First-principles data

Calculations on Zr₄CN₃ (Cmmm) (uniaxial ε_[001] = +2%, ε_⊥ = 0) with DFT-PBE (remark: doubtful) yield a total energy per atom referenced to zero strain of 6.385 meV per atom.